Sb substituting for Ge in GeSi7 [P-4m2] (1 in 4) was studied in hybrid DFT (HSE06) (remark: doubtful: it includes the strain energy of another functional's geometry), where its substitution energy equals 1.14 eV.
A substitutional iron impurity (Fe_{Pt}) in fcc Pt (1 of 27 replaced) was studied in DFT (r2SCAN) (remark: doubtful), where its substitution energy equals -1.38 eV.
Sb substituting for Si (site 4 of 6) in Si8CGe7 [Pmm2] (1 in 16) was studied in DFT-PBEsol, where its substitution energy equals 0.73 eV.
An antimony-on-tantalum substitution (Sb_{Ta}) in TaAs [I41md, No. 109] (1 of 18 replaced) was studied in DFT-PBEsol, where its substitution energy equals 4.12 eV.
Within DFT (r2SCAN), an arsenic-on-selenium substitution (As_{Se}) (site 2 of 3) in HgZn2Se3 [Cc, No. 9] (1 of 18 replaced) is found to have a substitution energy of 1.86 eV.
Within hybrid DFT (HSE06), a calcium-on-palladium substitution (Ca_{Pd}) in PdSe2 [Pa-3, No. 205] (1 of 8 replaced) (remark: doubtful: it includes the strain energy of another functional's geometry) is found to have a substitution energy of -2.65 eV.
A potassium-on-zirconium substitution (K_{Zr}) (site 1 of 4) in Zr5Te6 [P-3m1, No. 164] (1 of 15 replaced) was studied in GAM (remark: doubtful: it includes the strain energy of another functional's geometry), where its substitution energy equals 2.25 eV.
Br replacing As in rhombohedral arsenic telluride (1-in-14 replacement) was studied in r2SCAN+D3(BJ), where its substitution energy equals 0.82 eV.